Simulation summary

Q: What does HSE06 ΔSCF on r²SCAN+rVV10 geometries give for an O atom (in C5H7O2; bonded to C, and to In of the surface; one of 2 alike) of reacted acetylacetone (enol) (split into C5H7O2 (on In) and H (on O)) on surface-hydroxylated bixbyite-structured In2O3(111) bearing 3.4 bridge-bonded OH per nm² (θ = 0.56 nm⁻²) (remark: not checked against measurements; other products may be lower)?
A: The O 1s binding energy minus that of O bonded to C in gaseous acetylacetone is -1.37 eV.

Q: What does r²SCAN ΔSCF give for an O atom (neighbours Zn at 1.91 Å (which has 4 O), Zn at 1.92 Å (4 O), In at 2.09 Å (6 O)) in amorphous In-Zn oxide (In:Zn = 1:3) (defect-free, quenched sample 6) (remark: not checked against measurements; a learned potential made the glass)?
A: The EB(O 1s) − ⟨EB(O 1s, defect-free film)⟩ is -0.24 eV.

Q: What does HSE06 ΔSCF give for an O atom (bonded to 4 Hf at 2.11 to 2.32 Å; 2.5 Å from the defect's centre; 2.5 Å into the monoclinic HfO2 from the interface) at an O vacancy (charge 0; 3.5 Å into the monoclinic HfO2 from the interface) in a stack of HfO2 (monoclinic, (001) orientation) on SiO2 (amorphous) (remark: atoms' shifts narrowly missed their lab check; one small model of the interface)?
A: The defect-induced shift in the O 1s binding energy of the same atom is 0.12 eV.

Task: estimate the r²SCAN ΔSCF result for an O atom (neighbours Zn at 2.03 Å (which has 4 O), In at 2.18 Å (4 O), In at 2.42 Å (5 O), In at 2.42 Å (6 O); 2.07 Å from the defect) at an O vacancy (charge +2; the missing O was bonded to 1 In and 2 Zn; nearest metals Zn at 2.0 Å, Zn at 2.1 Å, In at 2.2 Å, Zn at 3.4 Å and Zn at 3.6 Å) in a-In-Zn-O (cation ratio In:Zn = 1:1) (remark: not checked against measurements; a learned potential made the glass; without the cell's charged background, about 0.2 eV higher per unit of positive charge).
Answer: EB(O 1s) − ⟨EB(O 1s, defect-free film)⟩ 0.18 eV